Simulation summary

Compound & Symmetry & System & Theory & Remark & Result \\
\hline
diamond cubic Si & Fd-3m & interstitial Ca, charge 0, spin 1, about C3v symmetry, nucleus: Si with 4 Si at 2.34 to 2.49 Å and 1 Ca at 2.82 Å, 2.82 Å from the atom with the most spin, mean of 3 alike & r²SCAN on HSE06 geometries & probably depends on the cell's size; the isotropic part lacks core polarization & isotropic ²⁹Si hyperfine coupling a 1.23 MHz; axial ²⁹Si hyperfine coupling b (A∥ = a + 2b) -0.99 MHz \\
NbAl3 & I4/mmm & Sb on Al's site, the lowest of the inequivalent sites, rich limits set by the pure elements or spontaneous vacancies, ignoring other compounds & RPBE on r²SCAN geometries & not checked against measurements & solution energy (Nb-rich, Sb from bulk Sb) 0.72 eV; solution energy (Al-rich, Sb from bulk Sb) 1.27 eV \\